First-principles data

Formula	Symmetry	System	Method	Computed band gap E$_g$ [eV]
SrRh4P3	P4/mmm	-	HSE06	0.00
V8Zn	I4/mmm	+0.5% uniaxial strain along [100]	BEEF-vdW	0.00
La4BiS7	P-4m2	at 3 GPa	r2SCAN+SOC	0.00
AgTePSe	R3m	-	r2SCAN	0.22